Computed values

When Tl2VO3 in Pnma is calculated with Boltzmann equation in the hybrid HSE06, the coherence fraction κ_C/κ_L at 300 K (HSE06, BTE) is 30.80 % and the mean ratio of phonon linewidth to phonon frequency at 300 K from the Boltzmann equation with HSE06 force constants is 6.39 %.
When monoclinic gallium tin oxide Ga4SnO8 in C2/m is calculated with Boltzmann equation in the hybrid HSE06, the coherence fraction κ_C/κ_L at 300 K (HSE06, BTE) is 2.73 %, the κ_lat anisotropy (most conductive over least conductive direction) at T = 300 K in HSE06 is 2.4, the smallest principal value of the lattice thermal conductivity tensor at 300 K (HSE06) is 8.25 W/m-K, the HSE06 average phonon linewidth-to-frequency ratio at 300 K is 1.4 % and the average κ_L at 300 K (HSE06, BTE) is 13.14 W/m-K.